{"compound": "SiC7", "space_group": "P-43m", "method": "WC", "B0 [GPa]": 338}
{"compound": "Cs2Li2Br3Cl", "space_group": "P4mm", "method": "DFT (r2SCAN)", "B0 [GPa]": 17}